Computed values

crystal, space group, case, theory, remark, result
OH-terminated amorphous Al2O3 (7.2 OH nm⁻²), -, "Cl atom (bonded to Nb; one of 5 alike) of intact adsorbed NbCl5, coverage 0.90 per nm²", HSE06 ΔSCF on r2SCAN+rVV10 geometries, "its lab check passed, but had no case like this; one small patch, and a learned potential made the glass; the surface is metastable, as it has a lower form", "Cl 2p3/2 binding energy (referenced to the vacuum level of the adsorbate-free surface, calibrated to one measured line) 204.14 eV"
amorphous TiO2 surface with an OH density of 4.1 nm⁻², -, "HfCl4 adsorbed on a full inhibitor layer of acetylacetone (enol) (bound by Hacac + OH* → C5H7O2* + H2O; 2.0 per nm²), 1.46 nm² cell", transition-state theory on optB88-vdW//r2SCAN+rVV10, not checked against measurements; one patch of a glass that a learned potential made; with estimated vibrations, Arrhenius Ea for molecular desorption at 250 °C 1.88 eV; log10 k_des (k_des in s⁻¹) for desorption of the intact molecule at 150 °C -4.1; log10 k_des (k_des in s⁻¹) for desorption of the intact molecule at 250 °C 0.2; log10 k_des (k_des in s⁻¹) for desorption of the intact molecule at 350 °C 3.1
amorphous In-Ga-O with In:Ga = 3:1, -, "O atom (bonded to 3 In and 1 Ga at 1.87 to 2.24 Å), defect-free, quenched sample 2", LAK on r2SCAN geometries, such values missed their lab check; a learned potential made the glass, ¹⁷O NMR quadrupolar coupling parameter C_Q -2.41 MHz
Nb, #229, "in tension along [100], other stresses relaxed", r2SCAN, past the first instability in r2SCAN, transverse strain ε_[010] under an applied tensile strain of 20% -5.9 %
two-terminal structure with fcc Cu(111) leads joined by a bcc Ta(110) film of 2 atomic layers, -, "listed from the bottom up, matched at 14:10:14 surface cells, strained by up to 2.1%, each crystal's close-packed rows turned from the last one's by 9° then 9°, the two leads twinned", r2SCAN, an idealized interface, lower copper net Bader charge per unit area -3.9 e/nm²; net Bader charge per unit area of the Ta 7.9 e/nm²; net Bader charge per unit area of the upper Cu -3.9 e/nm²
pristine W(110), -, "reaction [C2H3O2]* + MoOF4 → F* + [C2H3O2]MoOF3* at a full inhibitor layer of acetic acid (bound by AcOH → C2H3O2* + ½ H2; 7.4 per nm²), 1.48 nm² cell", rev-vdW-DF2//r2SCAN+rVV10, not checked against measurements, "final-state energy with products adsorbed, relative to reactants at infinite separation 0.37 eV"
acid hydrolysis of the Si–N bond in the silicon nitride cluster model Si(NHSiH3)(NH2)2-NHSiH3 by H3O⁺ in aqueous solution, -, "3 further explicit waters, etchant at 1 mol/L, associative path", ωB97M-V/SMD//B3LYP-D4, this method missed its lab check, "ΔG(separated reactants → reactant complex) at 25 °C -11.4 kJ mol⁻¹; Gibbs free energy change at 25 °C from the separated reactants to transition state 1 (Si-O bond-forming step) 1.8 kJ mol⁻¹; relative Gibbs energy of intermediate 1 (adduct, 25 °C, separated reactants = 0) -10.7 kJ mol⁻¹; ΔG(TS2, 3 H transfers) vs. separated reactants at 25 °C 5.7 kJ mol⁻¹; relative free energy at 25 °C of the adduct formed as the second intermediate, with the sum of the isolated reactants set to zero -57.7 kJ mol⁻¹; Gibbs free energy of the third intermediate (adduct) relative to the separated reactants at 25 °C 9.1 kJ mol⁻¹"
β-Ga2O3, C2/m, "Mn migration by the interstitial mechanism, path: the lowest for long-range travel along one line, charge +3", HSE06, not checked against measurements, migration energy ΔEm 0.57 eV
isolated neutral Co–Tl diatomic system, -, "lowest electronic state found, spin-unrestricted", scalar-relativistic r2SCAN, -, S² expectation value at an internuclear distance of 0.35 Å 2.01; S² expectation value at an internuclear distance of 0.4 Å 2.01; S² expectation value at an internuclear distance of 0.45 Å 0.00; S² expectation value at an internuclear distance of 0.5 Å 0.00; S² expectation value at an internuclear distance of 0.6 Å 0.00; S² expectation value at an internuclear distance of 0.7 Å 0.00
"hydroxylated (-111) surface of monoclinic HfO2, bearing 2.3 terminal and 2.3 bridging OH groups per square nanometre", -, "reaction O-Hf(MeCp)2(OMe)* + H2O → O-Hf(MeCp)2(OH)* + MeOH (co-reactant's ligand exchange; following O-H* + Hf(MeCp)2Me(OMe) → O-Hf(MeCp)2(OMe)* + CH4; the grafted Hf is bonded to one O of the surface), 1.31 nm² cell", r2SCAN+rVV10, -, "R(H-O) in the transition-state geometry, new bond 1.05 Å; R(Hf-O) in the transition-state geometry, new bond 2.63 Å; TS bond length of the O–H bond that is cleaved 1.37 Å; R(Hf-O) in the transition-state geometry, shorter of the two bonds broken 2.27 Å; R(Hf-O) in the transition-state geometry, longer of the two bonds broken 4.29 Å; lower bound on the TS imaginary frequency 54 cm⁻¹"
"threefold-coordinated Si atom with one dangling bond and three Si neighbours, near the interface between HfO2 and Si(001)", -, "0.6 Å into the Si from interface 1, the upper (001) face of Si against HfO2, total charge +1, reaction: Si-H + H in a bond of the channel → bare Si + H2", HISS, one path at one site in one model; the same calculation in HSE06 missed its lab check, forward barrier height 2.86 eV; reverse reaction barrier 2.08 eV; energy of the final state relative to the initial state 0.77 eV
low-cristobalite SiO2 (101) facet terminated by single silanols at 4.9/nm², -, "N atom (in C12H31MoN4; bonded to C and Mo) of the adsorbed product of the step O-H* + Mo(NtBu)2(NMe2)2 → O-Mo(NtBu)(NHtBu)(NMe2)2*, coverage 0.61 per nm²", PBEsol ΔSCF on r2SCAN+rVV10 geometries, not checked against measurements; the product may have lower forms, core-level N 1s binding-energy shift (relative to N bonded to C and Mo in gaseous Mo(NtBu)2(NMe2)2) 1.20 eV
In2O3 in the amorphous phase, -, "O atom (neighbours In at 2.07 Å (which has 4 O), In at 2.11 Å (5 O), In at 2.17 Å (6 O); 2.59 Å from the defect) at an O vacancy holding one H (charge +1; as H on metal; the missing O was bonded to 3 In; nearest metals In at 1.9 Å, In at 2.3 Å, In at 2.4 Å, In at 3.4 Å and In at 4.0 Å)", r2SCAN, such values missed their lab check; a learned potential made the glass, ¹⁷O NMR quadrupolar coupling parameter C_Q 5.99 MHz; asymmetry parameter of the nuclear quadrupole interaction 0.56
otherwise H-terminated Si(110), -, "reaction F* + H* → HF(g) (recombinative desorption) at two bonded surface atoms (Si-F and Si-H), 1.25 nm² cell", rev-vdW-DF2//r2SCAN+rVV10, r2SCAN+rVV10 missed its lab check on barriers, "activation barrier 2.89 eV; Eb,rev referenced to the adsorbed products 0.11 eV; overall reaction barrier, maximum energy rise from any state to a subsequent state, including product desorption 3.01 eV"
Ta4N5, #87, "Si in solid solution, rich limits set by the pure elements or spontaneous vacancies, ignoring other compounds", RPBE on r2SCAN geometries, not checked against measurements, "equilibrium Ea for interstitial diffusion from the ground-state site, Ta-rich 4.51 eV; equilibrium Ea for interstitial diffusion from the ground-state site, N-rich 6.27 eV"
clean Ga-adatom GaN(000-1)-(2×2) surface, -, "neutral C atom on N's site, 1.05 nm² cell", r2SCAN+rVV10, this method missed its lab check; the polar slab has an unscreened field, segregation energy from the fifth atomic layer to the top atomic layer (a site that bears an adatom) (negative if favourable) -0.78 eV; segregation energy from the fifth atomic layer to the top atomic layer (a threefold site) (negative if favourable) -0.62 eV; fifth-to-third atomic layer segregation energy ΔE_seg (negative when energetically favored) -0.32 eV
Al3Sc (112) surface, -, "L12 structure, unreconstructed, vicinal to (111), lowest-energy edge termination in PBEsol at midway chemical potentials, whose least coordinated atom is Sc with 7 neighbours, with 0.33 more Sc atoms per period than the crystal and its terraces would have", PBEsol, not checked against measurements, E_surf (chemical potentials midway between the pure elements' limits) 1.55 J/m²
the reaction Ir(C2H4)* → Ir* + C2H4* on Ir(211), -, -, RPBE//rev-vdW-DF2, this method puts whole depositions too far uphill, ΔEr (each adsorbed species calculated separately) 0.22 eV
3C-SiC, F-43m, "Cr on C's site, charge +1, 3 unpaired electrons, Cr relaxed off the site, like an interstitial beside a vacancy, no free-carrier scattering, 1e20 defects/cm³", r2SCAN + T-matrix and Boltzmann transport, this method missed its lab check on dopants that give free carriers; the defect's scattering is probably a little low; leaves out scattering by the defect's spin or reorientation; may not be converged in the phonon mesh, lattice thermal conductivity (LTC) at T = 200 K 258 W/(m·K); lattice thermal conductivity (LTC) at T = 400 K 147 W/(m·K); lattice thermal conductivity (LTC) at T = 600 K 108 W/(m·K)
a-In–Ga–Zn–O with cation ratio In:Ga:Zn = 2:1:2, -, "O atom (bonded to 2 Ga and 1 Zn; 3.11 Å from the defect) at an O vacancy (charge 0; the missing O was bonded to 1 In, 1 Ga and 1 Zn; nearest metals Zn at 1.7 Å, In at 1.8 Å, Ga at 2.4 Å, Zn at 2.9 Å and In at 3.2 Å)", r2SCAN, not checked against measurements; a learned potential made the glass; with the core hole its sign may differ, initial-state ΔBE(O 1s) vs. the O mean in the defect-free film -0.01 eV; initial-state oxygen 1s core-electron binding energy minus that of the same atom without the defect 0.08 eV
Pt in place of one Si atom 4.4 Å below the Co/Si-terminated CoSi(100) surface, -, -, BEEF-vdW on rescaled rev-vdW-DF2 geometries, the same calculation in rev-vdW-DF2 missed its lab check on pure metals; the clean slab may be magnetic, "E_sub (Pt replacing Si, solid Pt and Si as references) 2.22 eV"
dissociation of adsorbed SiH3OC(CH3)(CHC(CH3)(O)) into acac* and SiH3* on Rh(111), -, acac: acetylacetonate, r2SCAN+rVV10//rev-vdW-DF2, "the same calculation in rev-vdW-DF2 missed its lab check; a lower, chelated state may have been missed; the barrier may be far too high, as the path may not begin at the reactant's lowest pose; it probably has a faster way to split; no saddle was found on the path; the slab's lower magnetic state isn't used; a reactant or product has no intact minimum; further bonds break past the saddle", "barrier along the proposed path, relative to the adsorbed reactant 1.18 eV"
TiPt8, #139, r2SCAN structure, PBEsol + Boltzmann transport with a constant mean free path, not checked against measurements, transverse orbital magnetoresistance Δρ/ρ at Bλ = 100 T nm (averaged over three axes) 3.1 %; transverse orbital magnetoresistance Δρ/ρ at Bλ = 1000 T nm (averaged over three axes) 61 %; three-axis-averaged longitudinal orbital magnetoresistance at Bλ = 100 T·nm 1.4 %; three-axis-averaged longitudinal orbital magnetoresistance at Bλ = 1000 T·nm 16 %
a-In–Ga–Zn–O with cation ratio In:Ga:Zn = 4:2:3, -, "interstitial H (charge 0; as H on metal; nearest metals In at 2.0 Å, In at 2.2 Å, Ga at 2.3 Å, In at 2.5 Å and In at 3.3 Å)", r2SCAN, not checked against measurements; a learned potential made the glass; this form is never the stable one in HSE06, "square root of the second central moment of the full EPR spectrum due to In, Ga and H hyperfine interactions 25.8 mT; square root of the second central moment of the full EPR spectrum due to In, Ga and H hyperfine interactions without the nucleus contributing most 19.6 mT; effective fraction of the ~170-atom cell over which the spin is delocalised (participation ratio) 0.035"
"vacancy-compensated Ga-doped Pca2₁ ZrO2, Ga on 6.25% of cation sites and vacancies on 1.56% of O sites", -, "(111) film at -1% biaxial strain, one quasi-random Zr30Ga2O63 cell", r2SCAN+rVV10, the polar phase is strongly distorted, "Z*(Ga), mean 3.44 e; Z*(Zr), mean 5.34 e; Z*(O), mean -2.65 e"
"Al0.75Sc0.25N (wurtzite), Ga content 8.33% of cation sites", -, "stress-free, one quasi-random Al32Sc12Ga4N48 cell", HSE06, -, stiffened longitudinal acoustic velocity along c 9.09 km s⁻¹
Ruddlesden-Popper-type Ca3Hf2O7, -, "(001) film at -2% biaxial strain, space group Cmc21", r2SCAN+rVV10, not checked against measurements, average Ca–ligand bond length 2.361 Å; length of the shortest bond to any calcium atom 2.255 Å; effective coordination number of Ca 5.4; largest deviation of Ca from its ideal lattice site 0.36 Å; average Hf–ligand bond length 2.064 Å; length of the shortest bond to any hafnium atom 2.041 Å
gaseous IrCp(NCMe), -, name: (acetonitrile)(cyclopentadienyl)iridium, binary-encounter-Bethe (BEB) theory on Hartree-Fock orbitals with an ωB97M-V threshold, not checked against measurements; Hartree-Fock's electronic state may differ from DFT's, total electron-impact ionization cross section at 50 eV 24.4 Å²; total electron-impact ionization cross section at 70 eV 25.4 Å²; total electron-impact ionization cross section at 100 eV 24.5 Å²; total electron-impact ionization cross section at 200 eV 19.4 Å²; total electron-impact ionization cross section at 500 eV 11.3 Å²; total electron-impact ionization cross section at 1000 eV 6.87 Å²
"ZnO (wurtzite), Mg content 25% of cation sites", -, "stress-free, one quasi-random Zn36Mg12O48 cell, uniform polarization reversal through the layered hexagonal structure", r2SCAN, -, "c-axis spontaneous polarization, half the polarization change on switching 82.9 μC/cm²"
gas-phase dissociative electron attachment e⁻ + TaO(OMe) → TaO⁻ + OCH3, -, -, r2SCAN-D4//ωB97X-D3(BJ), not checked against measurements, thermochemical threshold at 0 K 3.76 eV
TaN, #187, "B_i defect, most stable site, B takes a site of N and pushes that atom out, B next to 1 N, host N displaced off the lattice sites, B taken from α-rhombohedral B", r2SCAN, not checked against measurements, heat of solution without zero-point correction 5.55 eV
one He atom on free-standing pristine monolayer 1H-TaS2, -, -, rev-vdW-DF2, r2SCAN+rVV10 missed its lab check on the few such cases measured, ETS − E_sheet − E_gas for permeation 3.23 eV; E(physisorbed system) − E(clean surface) − E(free adsorbate) -0.019 eV; energy in the potential well inside the pore with respect to the isolated gas species 2.42 eV; translocation barrier measured from the physisorption minimum 3.25 eV; activation energy Ea from the in-pore minimum to the highest point of the crossing path 0.81 eV